DFT results

Compound & Case & Functional & Remark & Post-reaction bond distance R(Zr-O) of the newly formed bond [angstrom] \\
\hline
α-cristobalite SiO$_{2}$(101) at a hydroxyl coverage of 4.9 nm⁻² (one OH per silanol Si) & reaction Al-O-H* + ZrCl4 → Al-O-ZrCl3* + HCl (next cycle's ligand exchange; following O-H* + AlMe3 → O-AlMe2* + CH4 and then O-AlMe2* + H2O → O-AlMe(OH)* + CH4 and then O-AlMe(OH)* + H2O → O-Al(OH)2* + CH4; the grafted Al is bonded to one O and one OH of the surface), cell area 1.63 nm² & r²SCAN+rVV10 & the starting surface has a lower form & 1.86 \\